- FeHC₅O₄ (C2/m, No. 12): r2SCAN meta-GGA volume magnetization μ0M 0.42 T, spin polarization of the density of states at the Fermi level -100 %
- CaYBi (I4/mmm, No. 139): r2SCAN+rVV10 volume magnetization μ0M 0.082 T, spin polarization of the density of states at the Fermi level 56 %
- MnPd₁₄Zn (Amm2, No. 38): r2SCAN meta-GGA volume magnetization μ0M 0.40 T, spin polarization of the density of states at the Fermi level -64 %
- CrAt₃ (R3̄, No. 148): r2SCAN+rVV10 volume magnetization μ0M 0.24 T
- Na₂LiPuI₆ (R3, No. 146): r2SCAN+rVV10 volume magnetization μ0M 0.16 T
- C₁₂H₂₀N₂O₂ (C2/c, No. 15): r2SCAN+rVV10 volume magnetization μ0M 0.083 T
- CuSeO₄ (C2/c, No. 15): r2SCAN meta-GGA volume magnetization μ0M 0.14 T
- Ba₆Sb₂AsTe (P2₁/c, No. 14): r2SCAN+rVV10 volume magnetization μ0M 0.026 T, spin polarization of the density of states at the Fermi level 89 %
- V₅Se₂S₆ (C2/m, No. 12): r2SCAN meta-GGA volume magnetization μ0M 0.44 T
- V₄Mn₅Ru (P4/mmm, No. 123): r2SCAN meta-GGA volume magnetization μ0M 0.36 T, spin polarization of the density of states at the Fermi level 3 %
- LaYSb (I4/mmm): r2SCAN+rVV10 volume magnetization μ0M 0.21 T, spin polarization of the density of states at the Fermi level 9 %
- La5RuAg4 (P4/mmm): r2SCAN meta-GGA volume magnetization μ0M 0.017 T, spin polarization of the density of states at the Fermi level -3 %
- CaEu₂MoO₆ (P2₁/c, No. 14): r2SCAN meta-GGA volume magnetization μ0M 1.21 T, spin polarization of the density of states at the Fermi level 100 %
- YW₂Fe₁₀ (Immm, No. 71): r2SCAN meta-GGA volume magnetization μ0M 1.52 T, spin polarization of the density of states at the Fermi level -8 %
- CrVSe₄ (P2/m, No. 10): r2SCAN+rVV10 volume magnetization μ0M 0.32 T, spin polarization of the density of states at the Fermi level 67 %
- AgMgMnCl₆ (P3̄1c, No. 163): r2SCAN+U volume magnetization μ0M 0.23 T, spin polarization of the density of states at the Fermi level 100 %